Calculated properties

* Au2Be (I4/mmm, No. 139): LAK density of states N(E) averaged over approximately E_F ± 0.2 eV 0.257 states/eV per atom, average electron speed at the Fermi level 10.76 10⁵ m/s
* V3Au (Cmmm): HSE06 density of states N(E) averaged over approximately E_F ± 0.2 eV 0.754 states/eV per atom, average electron speed at the Fermi level 3.238 10⁵ m/s
* Ni5Re (Cmmm, No. 65): AM05 density of states N(E) averaged over approximately E_F ± 0.2 eV 1.023 states/eV per atom
* GePt2 (P6_3/mmc, No. 194), fixed Ni2Ge cell: WC density of states N(E) averaged over approximately E_F ± 0.2 eV 0.411 states/eV per atom
* CaGa2Li2Sc (P-3m1, No. 164), +4.5% (0001) biaxial strain, out-of-plane dimension fixed: r2SCAN density of states N(E) averaged over approximately E_F ± 0.2 eV 0.596 states/eV per atom, total energy per atom referenced to zero strain 29.46 meV atom⁻¹, average in-plane stress (tensile positive) 4.507 GPa
* Na2TiCrS4 (P2/m): mBEEF (remark: doubtful: the cell isn't fully relaxed) density of states N(E) averaged over approximately E_F ± 0.2 eV 0.370 states/eV per atom, spin polarization near the Fermi level 100 %, maximum local spin moment 3.206 μ_B
* BrCdI2K (P4/mmm, No. 123): vdW-DF-cx density of states N(E) averaged over approximately E_F ± 0.2 eV 0.131 states/eV per atom
* Al3As2InN2 (P3m1, No. 156): PBEsol density of states N(E) averaged over approximately E_F ± 0.2 eV 0.085 states/eV per atom
* Pd7Ti (I4/mmm, No. 139), (100) in-plane biaxial strain of +1.2%: HSE06 density of states N(E) averaged over approximately E_F ± 0.2 eV 0.466 states/eV per atom, total energy per atom referenced to zero strain 2.493 meV atom⁻¹, average in-plane stress (tensile positive) 2.117 GPa
* In2Pt3Te2 (R-3m, No. 166): HSE06 density of states N(E) averaged over approximately E_F ± 0.2 eV 0.329 states/eV per atom
* SbScTe (P4/nmm, No. 129), fixed ScSbSe cell: rSCAN density of states N(E) averaged over approximately E_F ± 0.2 eV 0.359 states/eV per atom
* Se2Ta (R-3m, No. 166), under uniaxial strain of -0.75% in the [11-20] direction: HSE06+D3(BJ) density of states N(E) averaged over approximately E_F ± 0.2 eV 0.405 states/eV per atom, average electron speed at the Fermi level 6.639 10⁵ m/s, total energy per atom referenced to zero strain 0.521 meV atom⁻¹, uniaxial stress σ (positive in tension) -1.087 GPa
* AgAu5Cd2 (I4/mmm, No. 139): r2SCAN density of states N(E) averaged over approximately E_F ± 0.2 eV 0.272 states/eV per atom
* Sn4SiGe3 (P3m1): PBEsol density of states N(E) averaged over approximately E_F ± 0.2 eV 0.037 states/eV per atom
* Mg5PdSn (P4/mmm, No. 123): PBEsol density of states N(E) averaged over approximately E_F ± 0.2 eV 0.278 states/eV per atom, Hill shear modulus 32.48 GPa, Hill-averaged Young's modulus 81.28 GPa, c11 105.0 GPa, c12 17.15 GPa, c13 41.22 GPa
* CuRh (P4mm, No. 99), fixed PtCu cell: HSE06 density of states N(E) averaged over approximately E_F ± 0.2 eV 0.844 states/eV per atom
* RuSiV (I4mm, No. 107): HISS density of states N(E) averaged over approximately E_F ± 0.2 eV 0.462 states/eV per atom, average electron speed at the Fermi level 4.541 10⁵ m/s
* Mo3NbTaW (Cmm2, No. 35): HSE03 density of states N(E) averaged over approximately E_F ± 0.2 eV 0.445 states/eV per atom
* CoFeB2 (Amm2): rMS-RPBEl (remark: doubtful) density of states N(E) averaged over approximately E_F ± 0.2 eV 0.371 states/eV per atom, average electron speed at the Fermi level 2.441 10⁵ m/s, spin polarization near the Fermi level 30.45 %, maximum local spin moment 1.012 μ_B
* PdRh (P4/mmm, No. 123), fixed RhNi cell: LDA density of states N(E) averaged over approximately E_F ± 0.2 eV 1.221 states/eV per atom, average electron speed at the Fermi level 4.716 10⁵ m/s, free-carrier plasma energy averaged over all directions 9.698 eV, bare in-plane plasma frequency ω_p,ab 9.653 eV, Drude plasma frequency for light polarized along c 9.788 eV, directionally averaged resistivity–mean free path product 3.405 10⁻¹⁶ Ω m²
* WMoRu2 (P4/mmm): HSE06 density of states N(E) averaged over approximately E_F ± 0.2 eV 0.823 states/eV per atom, average electron speed at the Fermi level 6.685 10⁵ m/s
* MoRh2Zn (I4/mmm, No. 139), fixed TaRh2Zn cell: revTPSS density of states N(E) averaged over approximately E_F ± 0.2 eV 0.922 states/eV per atom, average electron speed at the Fermi level 2.843 10⁵ m/s
* Sc2SbBi (P63/mmc), at 2 GPa: vdW-DF3-opt1 density of states N(E) averaged over approximately E_F ± 0.2 eV 0.231 states/eV per atom
* Ga2Al2N3Sb (Cm): HSE06 density of states N(E) averaged over approximately E_F ± 0.2 eV 0.150 states/eV per atom